Calculated properties

We ran optB86b-vdW on r2SCAN geometries on substitutional Cd on the N site in cubic TiN (titanium nitride) (Fm-3m, cubic) (remark: not checked against measurements) and found that its solution energy of Cd relative to bulk Cd and N2 is 10.05 eV. We ran PBEsol on r2SCAN geometries on Ca on Si's site in WSi2 (I4/mmm) (rich limits set by the pure elements or spontaneous vacancies, ignoring other compounds) (remark: not checked against measurements; may not be converged with the cell's size) and found that its Ca impurity formation energy in the W-rich limit, referenced to bulk Ca is 3.18 eV and its Ca impurity formation energy in the Si-rich limit, referenced to bulk Ca is 3.85 eV. When Ir on Ti's site in TiSi (Pnma) (rich limits set by the pure elements or spontaneous vacancies, ignoring other compounds) is calculated with RPBE on r2SCAN geometries (remark: not checked against measurements), the Ir impurity formation energy in the Ti-rich limit, referenced to bulk Ir is 1.68 eV and the Ir impurity formation energy in the Si-rich limit, referenced to bulk Ir is 0.20 eV. We ran RPBE on r2SCAN geometries on substitutional Mn on the B site in hexagonal NbB2 (niobium diboride) (P6/mmm, hexagonal) (remark: not checked against measurements) and found that its heat of solution of manganese (references: bulk Mn and bulk B) is 1.85 eV.